Relaxed structures from a DFT study of an adlayer of SiCl on Si/Ti-terminated Ti5Si3(0001)

They can include metastable forms and reference structures, such as a clean host or a free molecule. Learned potentials proposed many of the starting structures, and made any amorphous part.

A slab (Cl12Si48Ti54, net moment 1.1 μB), relaxed in rev-vdW-DF2 with the first 48 atoms held:
114
Lattice="12.894 0 0 -6.447 11.1665 0 0 0 25" pbc="T T F"
Si 6.447 0.807 6
Si 2.525 1.458 6
Si 10.369 1.458 6
Ti 0 1.858 6
Ti 4.838 2.793 6
Ti 8.056 2.793 6
Si 0 4.529 6
Si 3.922 5.18 6
Si 8.972 5.18 6
Ti 6.447 5.58 6
Ti -1.609 6.515 6
Ti 1.609 6.515 6
Si 6.447 8.251 6
Si -2.525 8.902 6
Si 2.525 8.902 6
Ti 0 9.303 6
Ti -4.838 10.237 6
Ti 4.838 10.237 6
Ti 4.298 0 7.276
Ti 8.596 0 7.276
Ti -2.149 3.722 7.276
Ti 2.149 3.722 7.276
Ti -4.298 7.444 7.276
Ti 4.298 7.444 7.276
Ti 1.609 0.929 8.552
Ti 11.285 0.929 8.552
Ti 6.447 1.864 8.552
Si 3.922 2.264 8.552
Si 8.972 2.264 8.552
Si 0 2.915 8.552
Ti 4.838 4.651 8.552
Ti 8.056 4.651 8.552
Ti 0 5.586 8.552
Si -2.525 5.987 8.552
Si 2.525 5.987 8.552
Si 6.447 6.637 8.552
Ti -1.609 8.373 8.552
Ti 1.609 8.373 8.552
Ti 6.447 9.308 8.552
Si -3.922 9.709 8.552
Si 3.922 9.709 8.552
Si 0 10.36 8.552
Ti 4.298 0 9.829
Ti 8.596 0 9.829
Ti -2.149 3.722 9.829
Ti 2.149 3.722 9.829
Ti -4.298 7.444 9.829
Ti 4.298 7.444 9.829
Ti 0.001 1.781 10.947
Ti 6.447 5.503 10.947
Ti 0 9.225 10.946
Ti 4.856 2.807 11.047
Ti 8.038 2.807 11.048
Ti -1.591 6.529 11.047
Ti 1.591 6.529 11.048
Ti -4.855 10.251 11.048
Ti 4.855 10.252 11.047
Si 6.447 0.766 11.115
Si 0 4.488 11.115
Si 6.447 8.21 11.115
Si 2.557 1.488 11.16
Si 10.337 1.489 11.159
Si 3.89 5.211 11.16
Si 9.004 5.21 11.161
Si -2.557 8.933 11.159
Si 2.557 8.933 11.16
Ti 4.298 0.039 12.499
Ti 8.596 0.038 12.498
Ti -2.149 3.761 12.499
Ti 2.149 3.76 12.498
Ti -4.297 7.482 12.498
Ti 4.298 7.484 12.499
Si 0 2.749 13.231
Si 6.447 6.472 13.231
Si 0 10.193 13.23
Si 3.956 2.359 13.479
Si 8.939 2.359 13.479
Si -2.491 6.081 13.48
Si 2.492 6.081 13.48
Si -3.955 9.803 13.48
Si 3.956 9.803 13.48
Ti 6.447 1.859 13.585
Ti 0 5.58 13.584
Ti 6.447 9.302 13.584
Ti 1.718 1.079 14.156
Ti 11.175 1.08 14.154
Ti 4.728 4.802 14.155
Ti 8.165 4.802 14.156
Ti -1.719 8.524 14.155
Ti 1.718 8.524 14.157
Si 4.95 0.083 14.972
Si 7.946 0.081 14.971
Si -1.498 3.807 14.972
Si 1.5 3.804 14.971
Si 4.948 7.529 14.972
Si 7.947 7.526 14.971
Si 6.446 3.47 15.583
Si -0.001 7.19 15.582
Si 6.446 10.913 15.582
Si 0 2.143 15.977
Si 6.447 5.866 15.979
Si 0 9.588 15.98
Cl 3.23 0.736 16.258
Cl 9.663 0.735 16.259
Cl 3.216 4.457 16.259
Cl 9.677 4.458 16.259
Cl -3.232 8.18 16.26
Cl 3.23 8.181 16.259
Cl 6.445 2.69 17.512
Cl -0.002 6.412 17.512
Cl 6.444 10.135 17.511
Cl -0.001 2.42 18.041
Cl 6.446 6.142 18.043
Cl -0.001 9.864 18.044

A slab (Cl12Si48Ti54, net moment 1.1 μB), relaxed in rev-vdW-DF2 with the first 48 atoms held:
114
Lattice="12.894 0 0 -6.447 11.1665 0 0 0 25" pbc="T T F"
Si 6.447 0.807 6
Si 2.525 1.458 6
Si 10.369 1.458 6
Ti 0 1.858 6
Ti 4.838 2.793 6
Ti 8.056 2.793 6
Si 0 4.529 6
Si 3.922 5.18 6
Si 8.972 5.18 6
Ti 6.447 5.58 6
Ti -1.609 6.515 6
Ti 1.609 6.515 6
Si 6.447 8.251 6
Si -2.525 8.902 6
Si 2.525 8.902 6
Ti 0 9.303 6
Ti -4.838 10.237 6
Ti 4.838 10.237 6
Ti 4.298 0 7.276
Ti 8.596 0 7.276
Ti -2.149 3.722 7.276
Ti 2.149 3.722 7.276
Ti -4.298 7.444 7.276
Ti 4.298 7.444 7.276
Ti 1.609 0.929 8.552
Ti 11.285 0.929 8.552
Ti 6.447 1.864 8.552
Si 3.922 2.264 8.552
Si 8.972 2.264 8.552
Si 0 2.915 8.552
Ti 4.838 4.651 8.552
Ti 8.056 4.651 8.552
Ti 0 5.586 8.552
Si -2.525 5.987 8.552
Si 2.525 5.987 8.552
Si 6.447 6.637 8.552
Ti -1.609 8.373 8.552
Ti 1.609 8.373 8.552
Ti 6.447 9.308 8.552
Si -3.922 9.709 8.552
Si 3.922 9.709 8.552
Si 0 10.36 8.552
Ti 4.298 0 9.829
Ti 8.596 0 9.829
Ti -2.149 3.722 9.829
Ti 2.149 3.722 9.829
Ti -4.298 7.444 9.829
Ti 4.298 7.444 9.829
Ti -0.024 1.766 10.927
Ti 6.423 5.487 10.928
Ti -0.024 9.21 10.928
Ti 8.021 2.799 11.027
Ti 1.575 6.521 11.027
Ti -4.872 10.243 11.027
Si 6.466 0.745 11.116
Si 2.523 1.483 11.107
Ti 4.853 2.787 11.126
Si 0.019 4.468 11.116
Si 8.97 5.205 11.105
Ti -1.594 6.509 11.126
Si 6.466 8.19 11.116
Si 2.523 8.928 11.105
Ti 4.853 10.232 11.127
Si 10.321 1.484 11.158
Si 3.874 5.206 11.159
Si -2.573 8.928 11.159
Ti 4.262 0.116 12.467
Ti -2.186 3.84 12.467
Ti 4.261 7.563 12.468
Ti 2.224 3.696 12.611
Ti -4.222 7.416 12.612
Ti 2.226 11.139 12.612
Si 0.001 2.812 13.159
Si 6.448 6.532 13.16
Si 0.001 10.255 13.16
Si 8.95 2.351 13.467
Si 2.505 6.074 13.467
Si -3.943 9.795 13.466
Ti 6.514 1.725 13.561
Ti 0.068 5.448 13.561
Ti 6.516 9.167 13.561
Ti 11.222 1.103 13.73
Si 4.04 2.366 13.709
Ti 4.775 4.822 13.73
Si -2.405 6.089 13.711
Ti -1.672 8.546 13.731
Si 4.043 9.813 13.714
Ti 1.556 0.976 14.148
Ti 8.006 4.699 14.152
Ti 1.558 8.422 14.151
Si -1.615 3.677 14.904
Si 4.833 7.397 14.905
Si -1.615 11.12 14.904
Si 1.387 3.626 15.094
Si 7.835 7.347 15.094
Si 1.387 11.071 15.094
Si 6.027 3.283 15.444
Si -0.42 7.005 15.444
Si 6.023 10.725 15.442
Si -0.266 1.982 15.891
Si 6.182 5.702 15.893
Si -0.266 9.425 15.893
Cl 3.034 0.536 16.204
Cl 9.486 4.259 16.207
Cl 3.037 7.981 16.206
Cl 8.885 0.543 16.792
Cl 2.439 4.263 16.791
Cl -4.008 7.986 16.791
Cl 5.758 2.587 17.385
Cl -0.686 6.311 17.386
Cl 5.758 10.033 17.385
Cl -0.426 2.184 17.954
Cl 6.02 5.907 17.956
Cl -0.427 9.63 17.956

A slab (Cl12Si48Ti54, net moment 1.1 μB), relaxed in rev-vdW-DF2 with the first 48 atoms held:
114
Lattice="12.894 0 0 -6.447 11.1665 0 0 0 25" pbc="T T F"
Si 6.447 0.807 6
Si 2.525 1.458 6
Si 10.369 1.458 6
Ti 0 1.858 6
Ti 4.838 2.793 6
Ti 8.056 2.793 6
Si 0 4.529 6
Si 3.922 5.18 6
Si 8.972 5.18 6
Ti 6.447 5.58 6
Ti -1.609 6.515 6
Ti 1.609 6.515 6
Si 6.447 8.251 6
Si -2.525 8.902 6
Si 2.525 8.902 6
Ti 0 9.303 6
Ti -4.838 10.237 6
Ti 4.838 10.237 6
Ti 4.298 0 7.276
Ti 8.596 0 7.276
Ti -2.149 3.722 7.276
Ti 2.149 3.722 7.276
Ti -4.298 7.444 7.276
Ti 4.298 7.444 7.276
Ti 1.609 0.929 8.552
Ti 11.285 0.929 8.552
Ti 6.447 1.864 8.552
Si 3.922 2.264 8.552
Si 8.972 2.264 8.552
Si 0 2.915 8.552
Ti 4.838 4.651 8.552
Ti 8.056 4.651 8.552
Ti 0 5.586 8.552
Si -2.525 5.987 8.552
Si 2.525 5.987 8.552
Si 6.447 6.637 8.552
Ti -1.609 8.373 8.552
Ti 1.609 8.373 8.552
Ti 6.447 9.308 8.552
Si -3.922 9.709 8.552
Si 3.922 9.709 8.552
Si 0 10.36 8.552
Ti 4.298 0 9.829
Ti 8.596 0 9.829
Ti -2.149 3.722 9.829
Ti 2.149 3.722 9.829
Ti -4.298 7.444 9.829
Ti 4.298 7.444 9.829
Ti 0 9.233 10.942
Ti 0 1.801 10.988
Ti 4.859 2.803 11.029
Ti 8.035 2.803 11.031
Ti 6.447 5.5 10.972
Ti -1.591 6.532 11.039
Ti 1.592 6.531 11.039
Si 6.447 0.766 11.107
Si -0.001 4.492 11.104
Si 9.006 5.205 11.15
Si 6.447 8.208 11.118
Ti -4.858 10.249 11.056
Ti 4.858 10.249 11.056
Si 2.547 1.492 11.165
Si 10.346 1.493 11.165
Si 3.888 5.205 11.15
Si -2.551 8.939 11.178
Si 2.549 8.938 11.177
Ti 4.273 0.056 12.489
Ti 8.622 0.053 12.489
Ti -2.146 3.778 12.519
Ti 2.145 3.778 12.519
Ti -4.288 7.459 12.472
Ti 4.288 7.462 12.472
Si 0 10.305 13.172
Si 0 2.774 13.31
Si 6.446 6.512 13.256
Ti 6.446 1.937 13.518
Si 3.961 2.376 13.458
Si 8.932 2.375 13.457
Si -2.455 6.112 13.479
Si 2.456 6.112 13.479
Si -3.932 9.768 13.486
Si 3.936 9.767 13.49
Ti 0 5.496 13.601
Ti 6.449 9.27 13.603
Ti -1.602 8.53 14.043
Ti 1.603 8.531 14.043
Ti 1.743 1.052 14.136
Ti 11.149 1.052 14.132
Ti 4.72 4.814 14.145
Ti 8.173 4.815 14.145
Si 5.011 0.183 14.964
Si 7.887 0.179 14.961
Si -1.625 3.764 15.014
Si 1.626 3.762 15.014
Si 4.868 7.501 14.953
Si 8.024 7.5 14.953
Si 6.447 3.472 15.542
Si 6.446 10.912 15.567
Si 6.446 5.895 15.938
Si 0 9.604 15.878
Si -0.001 2.109 15.959
Si 0.001 5.443 15.955
Cl 3.258 0.735 16.241
Cl 9.635 0.736 16.242
Cl -2.937 8.133 16.157
Cl 2.936 8.131 16.158
Cl 3.364 4.406 16.282
Cl 9.53 4.406 16.282
Cl 6.447 2.693 17.474
Cl 6.439 10.062 17.468
Cl -0.002 2.245 18.046
Cl -0.004 5.715 17.97
Cl 6.446 6.133 18.008
Cl 0.001 9.531 17.96

A slab (Cl12Si48Ti54, net moment 1.1 μB), relaxed in rev-vdW-DF2 with the first 48 atoms held:
114
Lattice="12.894 0 0 -6.447 11.1665 0 0 0 25" pbc="T T F"
Si 6.447 0.807 6
Si 2.525 1.458 6
Si 10.369 1.458 6
Ti 0 1.858 6
Ti 4.838 2.793 6
Ti 8.056 2.793 6
Si 0 4.529 6
Si 3.922 5.18 6
Si 8.972 5.18 6
Ti 6.447 5.58 6
Ti -1.609 6.515 6
Ti 1.609 6.515 6
Si 6.447 8.251 6
Si -2.525 8.902 6
Si 2.525 8.902 6
Ti 0 9.303 6
Ti -4.838 10.237 6
Ti 4.838 10.237 6
Ti 4.298 0 7.276
Ti 8.596 0 7.276
Ti -2.149 3.722 7.276
Ti 2.149 3.722 7.276
Ti -4.298 7.444 7.276
Ti 4.298 7.444 7.276
Ti 1.609 0.929 8.552
Ti 11.285 0.929 8.552
Ti 6.447 1.864 8.552
Si 3.922 2.264 8.552
Si 8.972 2.264 8.552
Si 0 2.915 8.552
Ti 4.838 4.651 8.552
Ti 8.056 4.651 8.552
Ti 0 5.586 8.552
Si -2.525 5.987 8.552
Si 2.525 5.987 8.552
Si 6.447 6.637 8.552
Ti -1.609 8.373 8.552
Ti 1.609 8.373 8.552
Ti 6.447 9.308 8.552
Si -3.922 9.709 8.552
Si 3.922 9.709 8.552
Si 0 10.36 8.552
Ti 4.298 0 9.829
Ti 8.596 0 9.829
Ti -2.149 3.722 9.829
Ti 2.149 3.722 9.829
Ti -4.298 7.444 9.829
Ti 4.298 7.444 9.829
Ti 0 9.232 10.943
Ti -0.001 1.801 10.988
Ti 4.859 2.803 11.029
Ti 8.035 2.803 11.031
Ti 6.447 5.5 10.972
Ti -1.592 6.532 11.039
Ti 1.592 6.531 11.039
Si 6.447 0.765 11.108
Si 0 4.492 11.104
Si 3.889 5.205 11.149
Si 9.005 5.204 11.15
Si 6.447 8.207 11.12
Ti -4.859 10.249 11.055
Ti 4.859 10.249 11.056
Si 2.547 1.492 11.165
Si 10.346 1.492 11.165
Si -2.551 8.939 11.177
Si 2.55 8.938 11.177
Ti 4.272 0.056 12.489
Ti 8.622 0.053 12.49
Ti -2.145 3.777 12.52
Ti 2.145 3.777 12.52
Ti -4.287 7.458 12.473
Ti 4.287 7.46 12.473
Si 0 10.305 13.172
Si 0 2.773 13.311
Si 6.446 6.511 13.256
Ti 6.446 1.936 13.518
Si 3.961 2.376 13.459
Si 8.932 2.375 13.458
Si -2.455 6.112 13.479
Si 2.455 6.111 13.48
Si -3.933 9.768 13.486
Si 3.937 9.767 13.489
Ti 0 5.496 13.603
Ti 6.448 9.269 13.604
Ti -1.603 8.531 14.042
Ti 1.603 8.531 14.043
Ti 1.743 1.051 14.137
Ti 11.149 1.051 14.132
Ti 4.72 4.814 14.145
Ti 8.174 4.814 14.145
Si 5.011 0.182 14.964
Si 7.886 0.177 14.961
Si -1.624 3.762 15.015
Si 1.627 3.76 15.015
Si 4.869 7.5 14.954
Si 8.025 7.499 14.954
Si 6.448 3.471 15.542
Si 6.445 10.91 15.569
Si 6.447 5.893 15.938
Si -0.001 9.602 15.877
Si -0.001 2.108 15.961
Si 0.003 5.44 15.959
Cl 3.257 0.733 16.241
Cl 9.635 0.735 16.241
Cl -2.941 8.133 16.158
Cl 2.938 8.132 16.158
Cl 3.365 4.404 16.283
Cl 9.531 4.405 16.282
Cl 6.448 2.691 17.474
Cl 6.436 10.06 17.47
Cl -0.002 2.242 18.047
Cl 0 5.711 17.975
Cl 6.447 6.131 18.008
Cl 0 9.53 17.959

A slab (Cl13Si49Ti54, net moment 1.1 μB), relaxed in rev-vdW-DF2 with the first 48 atoms held:
116
Lattice="12.894 0 0 -6.447 11.1665 0 0 0 25" pbc="T T F"
Si 6.447 0.807 6
Si 2.525 1.458 6
Si 10.369 1.458 6
Ti 0 1.858 6
Ti 4.838 2.793 6
Ti 8.056 2.793 6
Si 0 4.529 6
Si 3.922 5.18 6
Si 8.972 5.18 6
Ti 6.447 5.58 6
Ti -1.609 6.515 6
Ti 1.609 6.515 6
Si 6.447 8.251 6
Si -2.525 8.902 6
Si 2.525 8.902 6
Ti 0 9.303 6
Ti -4.838 10.237 6
Ti 4.838 10.237 6
Ti 4.298 0 7.276
Ti 8.596 0 7.276
Ti -2.149 3.722 7.276
Ti 2.149 3.722 7.276
Ti -4.298 7.444 7.276
Ti 4.298 7.444 7.276
Ti 1.609 0.929 8.552
Ti 11.285 0.929 8.552
Ti 6.447 1.864 8.552
Si 3.922 2.264 8.552
Si 8.972 2.264 8.552
Si 0 2.915 8.552
Ti 4.838 4.651 8.552
Ti 8.056 4.651 8.552
Ti 0 5.586 8.552
Si -2.525 5.987 8.552
Si 2.525 5.987 8.552
Si 6.447 6.637 8.552
Ti -1.609 8.373 8.552
Ti 1.609 8.373 8.552
Ti 6.447 9.308 8.552
Si -3.922 9.709 8.552
Si 3.922 9.709 8.552
Si 0 10.36 8.552
Ti 4.298 0 9.829
Ti 8.596 0 9.829
Ti -2.149 3.722 9.829
Ti 2.149 3.722 9.829
Ti -4.298 7.444 9.829
Ti 4.298 7.444 9.829
Ti 6.447 5.484 10.931
Ti -0.013 1.796 10.999
Ti 4.862 2.805 11.015
Ti 8.055 2.802 11.033
Ti 1.589 6.516 11.037
Ti 0.003 9.232 10.96
Ti -4.889 10.251 11.027
Si 6.45 0.768 11.11
Si 2.53 1.496 11.1
Si 0.006 4.482 11.104
Ti -1.566 6.545 11.057
Si 6.429 8.186 11.113
Ti 4.848 10.235 11.064
Si 10.341 1.482 11.213
Si 3.885 5.207 11.169
Si 9.012 5.215 11.171
Si -2.559 8.949 11.151
Si 2.555 8.909 11.156
Ti 4.215 0.094 12.449
Ti 8.593 0.003 12.513
Ti 2.156 3.72 12.524
Ti -2.134 3.794 12.514
Ti -4.285 7.513 12.496
Ti 4.286 7.452 12.629
Si 6.49 6.442 13.197
Si -0.088 10.35 13.207
Si -0.014 2.782 13.33
Si 8.992 2.316 13.436
Ti 6.498 1.889 13.529
Si 4.05 2.445 13.454
Si 2.445 6.017 13.469
Si -2.488 6.132 13.493
Ti 6.413 9.264 13.537
Si -4.018 9.845 13.468
Ti -0.024 5.479 13.628
Ti 1.506 8.417 13.613
Si 3.901 9.735 13.557
Ti 11.191 0.955 14.117
Ti 1.789 1.152 14.117
Ti 8.197 4.749 14.066
Ti -1.748 8.641 14.092
Ti 4.778 4.874 14.213
Si 4.774 0.304 14.877
Si 7.861 0.1 15.011
Si -1.725 3.615 15.011
Si 1.699 3.724 15.034
Si 7.917 7.527 14.952
Si 5.163 7.482 15.122
Si -0.15 7.288 15.342
Si 6.456 3.358 15.533
Si 6.661 10.774 15.517
Si -0.024 1.956 15.901
Si 6.644 5.74 15.964
Si -0.279 9.884 15.978
Si -0.056 4.921 16.095
Cl 9.697 0.583 16.228
Cl 1.768 7.879 16.176
Cl -3.29 8.184 16.241
Cl 3.22 0.945 16.286
Cl 9.493 4.287 16.286
Cl 3.41 4.491 16.309
Cl 4.54 8.215 16.989
Cl 6.434 2.612 17.478
Cl -5.799 10.14 17.453
Cl -0.079 2.09 17.99
Cl 6.875 5.921 18.026
Cl -0.489 9.839 18.049
Cl -0.073 5.376 18.102

A slab (Cl13Si49Ti54, net moment 1.1 μB), relaxed in rev-vdW-DF2 with the first 48 atoms held:
116
Lattice="12.894 0 0 -6.447 11.1665 0 0 0 25" pbc="T T F"
Si 6.447 0.807 6
Si 2.525 1.458 6
Si 10.369 1.458 6
Ti 0 1.858 6
Ti 4.838 2.793 6
Ti 8.056 2.793 6
Si 0 4.529 6
Si 3.922 5.18 6
Si 8.972 5.18 6
Ti 6.447 5.58 6
Ti -1.609 6.515 6
Ti 1.609 6.515 6
Si 6.447 8.251 6
Si -2.525 8.902 6
Si 2.525 8.902 6
Ti 0 9.303 6
Ti -4.838 10.237 6
Ti 4.838 10.237 6
Ti 4.298 0 7.276
Ti 8.596 0 7.276
Ti -2.149 3.722 7.276
Ti 2.149 3.722 7.276
Ti -4.298 7.444 7.276
Ti 4.298 7.444 7.276
Ti 1.609 0.929 8.552
Ti 11.285 0.929 8.552
Ti 6.447 1.864 8.552
Si 3.922 2.264 8.552
Si 8.972 2.264 8.552
Si 0 2.915 8.552
Ti 4.838 4.651 8.552
Ti 8.056 4.651 8.552
Ti 0 5.586 8.552
Si -2.525 5.987 8.552
Si 2.525 5.987 8.552
Si 6.447 6.637 8.552
Ti -1.609 8.373 8.552
Ti 1.609 8.373 8.552
Ti 6.447 9.308 8.552
Si -3.922 9.709 8.552
Si 3.922 9.709 8.552
Si 0 10.36 8.552
Ti 4.298 0 9.829
Ti 8.596 0 9.829
Ti -2.149 3.722 9.829
Ti 2.149 3.722 9.829
Ti -4.298 7.444 9.829
Ti 4.298 7.444 9.829
Ti -0.012 1.804 11.01
Ti 7.976 2.829 11.046
Ti 1.535 6.527 11.044
Si -2.515 8.889 11.045
Si 2.56 8.901 11.017
Ti 0.011 9.286 11.048
Si 10.318 1.484 11.134
Ti 4.839 2.807 11.069
Si 8.971 5.2 11.139
Ti 6.436 5.613 11.142
Ti -1.579 6.51 11.074
Si 6.462 8.248 11.056
Ti -4.837 10.245 11.06
Si 6.443 0.769 11.162
Si 2.548 1.456 11.165
Si -0.014 4.47 11.203
Si 3.888 5.22 11.156
Ti 4.854 10.262 11.153
Ti 2.138 3.718 12.451
Ti 10.666 3.73 12.466
Ti -4.224 7.491 12.468
Ti 4.338 7.535 12.519
Ti -2.164 11.036 12.451
Ti 2.223 11.083 12.481
Si 3.861 2.186 13.414
Si 8.799 2.209 13.442
Si -0.03 2.889 13.364
Si 2.561 6.007 13.434
Ti -1.321 8.254 13.422
Ti 1.628 8.389 13.37
Ti 6.548 9.261 13.462
Ti 4.859 4.576 13.602
Si -2.4 5.993 13.572
Si -3.92 9.713 13.623
Si 0.095 10.341 13.578
Ti 1.46 0.854 13.697
Ti 11.127 1.14 13.72
Ti 6.345 1.774 13.693
Si 6.445 6.607 13.666
Ti 8.101 4.638 13.782
Si 4.023 9.786 13.796
Ti 0.117 5.438 13.989
Si 4.748 0.235 14.877
Si 10.433 3.446 14.918
Si 2.39 3.828 14.919
Si 8.547 6.804 14.917
Si 5.87 10.873 15.296
Si 0.635 7.479 15.489
Si 3.092 8.114 15.483
Si 6.2 3.465 15.604
Si 4.429 6.193 15.57
Si 10.005 1.302 16.022
Si 7.591 1.379 15.954
Cl 1.808 1.849 15.982
Cl -0.961 4.508 16.175
Si 8.458 3.827 16.253
Si 1.988 5.656 16.297
Cl -3.953 7.721 16.709
Cl -2.368 10.808 16.719
Cl -0.338 8.195 17.178
Cl 3.138 9.271 17.228
Cl 6.414 10.255 17.187
Cl 5.562 6.571 17.314
Cl 5.111 3.304 17.394
Cl 7.094 0.591 17.821
Cl 10.661 1.503 17.986
Cl 8.827 4.536 18.145
Cl 1.697 5.208 18.3

A slab (Cl13Si49Ti54, net moment 1.1 μB), relaxed in rev-vdW-DF2 with the first 48 atoms held:
116
Lattice="12.894 0 0 -6.447 11.1665 0 0 0 25" pbc="T T F"
Si 6.447 0.807 6
Si 2.525 1.458 6
Si 10.369 1.458 6
Ti 0 1.858 6
Ti 4.838 2.793 6
Ti 8.056 2.793 6
Si 0 4.529 6
Si 3.922 5.18 6
Si 8.972 5.18 6
Ti 6.447 5.58 6
Ti -1.609 6.515 6
Ti 1.609 6.515 6
Si 6.447 8.251 6
Si -2.525 8.902 6
Si 2.525 8.902 6
Ti 0 9.303 6
Ti -4.838 10.237 6
Ti 4.838 10.237 6
Ti 4.298 0 7.276
Ti 8.596 0 7.276
Ti -2.149 3.722 7.276
Ti 2.149 3.722 7.276
Ti -4.298 7.444 7.276
Ti 4.298 7.444 7.276
Ti 1.609 0.929 8.552
Ti 11.285 0.929 8.552
Ti 6.447 1.864 8.552
Si 3.922 2.264 8.552
Si 8.972 2.264 8.552
Si 0 2.915 8.552
Ti 4.838 4.651 8.552
Ti 8.056 4.651 8.552
Ti 0 5.586 8.552
Si -2.525 5.987 8.552
Si 2.525 5.987 8.552
Si 6.447 6.637 8.552
Ti -1.609 8.373 8.552
Ti 1.609 8.373 8.552
Ti 6.447 9.308 8.552
Si -3.922 9.709 8.552
Si 3.922 9.709 8.552
Si 0 10.36 8.552
Ti 4.298 0 9.829
Ti 8.596 0 9.829
Ti -2.149 3.722 9.829
Ti 2.149 3.722 9.829
Ti -4.298 7.444 9.829
Ti 4.298 7.444 9.829
Ti 6.447 5.503 10.962
Ti 1.617 6.55 11.039
Ti -1.616 6.551 11.038
Ti 0 9.192 10.984
Ti -4.887 10.248 11.017
Ti 4.885 10.246 11.017
Si 6.447 0.744 11.129
Ti 0.002 1.888 11.114
Ti 4.868 2.797 11.081
Ti 8.028 2.796 11.083
Si 0 4.553 11.092
Si 3.898 5.188 11.137
Si 8.996 5.187 11.135
Si 6.447 8.192 11.11
Si 2.535 1.482 11.163
Si 10.361 1.482 11.16
Si -2.58 8.933 11.155
Si 2.579 8.933 11.153
Ti 4.26 0.006 12.459
Ti 8.637 0.006 12.456
Ti -2.096 3.768 12.512
Ti 2.096 3.768 12.512
Ti 4.317 7.464 12.46
Ti 8.577 7.46 12.463
Si 6.445 6.533 13.243
Si 0.002 10.251 13.255
Ti 0.001 6.043 13.425
Si -3.981 9.702 13.414
Si 3.982 9.704 13.417
Si 3.9 2.297 13.47
Si 8.996 2.297 13.474
Si -2.526 6.098 13.466
Si 2.53 6.099 13.464
Si 0.001 2.759 13.588
Ti 1.644 0.881 13.725
Ti 11.254 0.881 13.722
Ti 6.448 1.693 13.675
Ti 6.447 9.142 13.742
Ti 4.781 4.699 13.757
Ti 8.115 4.701 13.751
Ti -1.713 8.525 14.106
Ti 1.713 8.525 14.113
Si -1.34 4.434 14.836
Si 1.345 4.435 14.836
Si 4.843 0.028 14.919
Si 8.057 0.024 14.917
Si 4.713 7.156 14.986
Si 8.177 7.155 14.987
Si 6.45 10.908 15.474
Si 5.271 2.933 15.634
Si 7.631 2.935 15.632
Si -0.001 7.37 15.594
Si 6.452 5.118 15.735
Cl 2.752 0.586 15.934
Cl 10.16 0.59 15.932
Si 0.001 9.732 15.955
Si 6.444 8.343 16.103
Cl -3.04 8.035 16.231
Cl 3.039 8.034 16.234
Cl -1.93 4.066 16.762
Cl 1.935 4.066 16.762
Cl 0.011 0.534 17.397
Cl 4.701 2.448 17.582
Cl 8.204 2.443 17.577
Cl -0.001 6.7 17.554
Cl 6.455 5.391 17.807
Cl 0.002 10.08 18.009
Cl 6.441 8.561 18.135

A slab (Cl13Si49Ti54, net moment 1.2 μB), relaxed in rev-vdW-DF2 with the first 48 atoms held:
116
Lattice="12.894 0 0 -6.447 11.1665 0 0 0 25" pbc="T T F"
Si 6.447 0.807 6
Si 2.525 1.458 6
Si 10.369 1.458 6
Ti 0 1.858 6
Ti 4.838 2.793 6
Ti 8.056 2.793 6
Si 0 4.529 6
Si 3.922 5.18 6
Si 8.972 5.18 6
Ti 6.447 5.58 6
Ti -1.609 6.515 6
Ti 1.609 6.515 6
Si 6.447 8.251 6
Si -2.525 8.902 6
Si 2.525 8.902 6
Ti 0 9.303 6
Ti -4.838 10.237 6
Ti 4.838 10.237 6
Ti 4.298 0 7.276
Ti 8.596 0 7.276
Ti -2.149 3.722 7.276
Ti 2.149 3.722 7.276
Ti -4.298 7.444 7.276
Ti 4.298 7.444 7.276
Ti 1.609 0.929 8.552
Ti 11.285 0.929 8.552
Ti 6.447 1.864 8.552
Si 3.922 2.264 8.552
Si 8.972 2.264 8.552
Si 0 2.915 8.552
Ti 4.838 4.651 8.552
Ti 8.056 4.651 8.552
Ti 0 5.586 8.552
Si -2.525 5.987 8.552
Si 2.525 5.987 8.552
Si 6.447 6.637 8.552
Ti -1.609 8.373 8.552
Ti 1.609 8.373 8.552
Ti 6.447 9.308 8.552
Si -3.922 9.709 8.552
Si 3.922 9.709 8.552
Si 0 10.36 8.552
Ti 4.298 0 9.829
Ti 8.596 0 9.829
Ti -2.149 3.722 9.829
Ti 2.149 3.722 9.829
Ti -4.298 7.444 9.829
Ti 4.298 7.444 9.829
Ti -0.02 1.783 11.01
Ti 7.972 2.838 11.043
Ti 1.53 6.518 11.041
Si -2.515 8.886 11.036
Si 2.56 8.898 11.018
Ti 0.007 9.298 11.045
Si 6.435 0.784 11.127
Si 2.546 1.459 11.111
Si 10.308 1.475 11.128
Ti 4.834 2.802 11.091
Si 8.986 5.205 11.146
Ti 6.443 5.602 11.126
Ti -1.561 6.51 11.075
Si 6.469 8.241 11.148
Ti -4.839 10.245 11.061
Ti 4.851 10.249 11.118
Si -0.006 4.451 11.208
Si 3.886 5.218 11.166
Ti -2.168 11.053 12.415
Ti 2.15 11.101 12.443
Ti 2.135 3.682 12.508
Ti 10.68 3.716 12.451
Ti -4.198 7.501 12.473
Ti 4.353 7.54 12.566
Ti 1.563 8.357 13.339
Si 8.822 2.206 13.416
Si -0.039 2.848 13.4
Si 2.562 6.018 13.412
Ti -1.341 8.242 13.412
Si 3.894 2.204 13.509
Ti 1.575 0.87 13.559
Ti 4.96 4.598 13.556
Si -2.389 5.962 13.553
Si 6.509 6.648 13.619
Si -3.908 9.714 13.601
Si 0.06 10.332 13.597
Ti 11.123 1.055 13.695
Ti 6.378 1.757 13.675
Ti 6.522 9.342 13.667
Si 3.919 9.816 13.713
Ti 8.118 4.629 13.797
Ti 0.117 5.425 13.947
Si 4.708 0.274 14.846
Si 10.474 3.374 14.899
Si 8.63 6.773 14.92
Si 2.779 4.19 14.991
Si 12.628 0.233 15.34
Si 3.088 8.099 15.406
Si 4.509 6.226 15.458
Si 0.606 7.53 15.485
Si 6.27 3.438 15.58
Si 10.023 1.184 15.964
Si 7.616 1.353 15.957
Cl 1.414 1.322 16.145
Cl -0.863 4.444 16.14
Si 8.527 3.73 16.256
Cl 6.432 9.481 16.251
Si 1.96 5.82 16.391
Cl -3.748 7.614 16.725
Cl -2.347 10.859 16.712
Cl -0.315 8.278 17.186
Cl 3.199 9.259 17.154
Cl 5.132 3.279 17.347
Cl 5.576 6.497 17.262
Cl 7.123 0.584 17.835
Cl 10.761 1.311 17.928
Cl 8.908 4.423 18.156
Cl 1.755 5.369 18.394
